HSE06@PBE gives Ba1 H1 N1 Sr1 (#8) (+1% isotropic strain within the (010) plane) a calculated electronic band gap of 2.83 eV.

GGA-PBEsol predicts that Co5 In2 Ni1 (#160) (remark: doubtful: the average over energy may be far from the value at the Fermi level itself, and can even change the other way) has a DOS within ~0.2 eV of EF of 1.078 states/eV per atom.

SevenNet-l3i5 (machine-learned potential) predicts that Ge4 Ir7 Ni1 (#12) has a cell volume per atom of 14.5 Å³ per atom.

r²SCAN gives Be1 Cd5 Te6 (#156) an orientationally averaged effective hole mass (harmonic average) of 0.285 mₑ.

LDA predicts that Al3 Mn2 Ni1 (#123) has a cell volume per atom of 11.9 Å³ per atom.

r²SCAN gives Ni2 Si1 (#62) (-0.75% isotropic strain within the (100) plane) a DOS within ~0.4 eV of EF of 0.380 states/eV per atom, an energy relative to the unstrained structure of 1.045 meV atom⁻¹ and a mean in-plane normal stress in the tension-positive convention of -2.406 GPa.

PET-OMAD-S (machine-learned potential) predicts that Cd2 Mg1 Se5 Sn2 (#160) (R3m chemical order, 30% hetero-pairs) has a cell volume per atom of 23.5 Å³ per atom.

GAM gives Hf7In (Cmmm) (at 3 GPa) a DOS within ~0.2 eV of EF of 1.089 states/eV per atom.

WC gives C1 Cr3 N3 Nb1 (#156) a DOS within ~0.2 eV of EF of 0.448 states/eV per atom.

HSE gives NiSeO3 (Pnma) (-4.5% biaxial strain in the (001) plane) (remark: not the ground state) a unit-cell parameter a of 5.636 Å, a lattice constant b of 7.204 Å, a c lattice constant of 5.123 Å, a ρ_calc of 5.928 g/cm³, an average nearest-neighbor distance ⟨dNN⟩ of 1.776 Å and a minimum first-shell distance around O of 1.711 Å.

PBEsol+U predicts that Mg2GdAg (I4/mmm) (at 1.5 GPa) has a cell volume per atom of 20.9 Å³ per atom.

GGA-PBEsol gives SrCaIrRh3 (R3m) a cell volume per atom of 18.0 Å³ per atom.

LDA predicts that Ge2 Ru2 Sr1 (#139) has a formation energy of -0.51 eV atom⁻¹.

PBEsol+DMFT predicts that B1 Fe1 Ni2 (#62) has a highest long-lived on-site d-electron moment in the paramagnetic (PM) phase of 1.800 Bohr magnetons and a largest instantaneous d-shell magnetic moment of 2.324 Bohr magnetons.

HSE gives Ba2 P3 Pd2 Pt2 (#119) a cell volume per atom of 20.1 Å³ per atom.

GGA-PBEsol predicts that B4P3Bi (Amm2) has a B0 of 139 GPa.

r²SCAN+rVV10 gives Mo1 Re1 S4 (#11) (pressurized to 2 GPa) a calculated electronic band gap of 0.00 eV.

PBEsol+DMFT gives MoSn2O6 (P42/mnm) a highest long-lived on-site d-electron moment in the paramagnetic (PM) phase of 1.806 Bohr magnetons and a largest instantaneous d-shell magnetic moment of 2.151 Bohr magnetons.

PET-MAD-S 1.6 (machine-learned potential) gives As1 F5 Fr2 O1 (#107) a modulus of rigidity (Hill average) of 6.42 GPa, a polycrystalline Young's modulus (Hill) of 17.65 GPa, an elastic stiffness constant C11 of 49.23 GPa, an elastic stiffness constant C12 of 14.43 GPa, an elastic stiffness constant C13 of 13.80 GPa and an elastic stiffness constant C33 of 31.34 GPa.

vdW-DF-cx predicts that In1 S3 Sn1 (#12) (at the lattice parameters of InGeS3) has an orientationally averaged effective hole mass (harmonic average) of 0.623 mₑ.

r²SCAN gives Nb2 O9 Pb3 Ti1 (#164) (at the lattice parameters of Ba3Nb2TiO9) a DOS within ~0.4 eV of EF of 0.322 states/eV per atom, a modulus of rigidity (Hill average) of 54.43 GPa, a polycrystalline Young's modulus (Hill) of 146.4 GPa, an elastic stiffness constant C11 of 226.6 GPa, an elastic stiffness constant C12 of 123.7 GPa and an elastic stiffness constant C13 of 125.3 GPa.

HSE predicts that CdSbSe2Cl (C2/m) (on the lattice of CdSbS2Cl) has an average nearest-neighbor distance ⟨dNN⟩ of 2.655 Å and a mean distance between the Se site and its first-shell neighbors of 2.760 Å.

r²SCAN predicts that KSrSb (P63/mmc) has a cell volume per atom of 35.4 Å³ per atom.

PBEsol+D3 predicts that Cu3 Na3 P2 S8 (#1) has a calculated smallest valence-to-conduction band gap at the same k-point of 2.194 eV.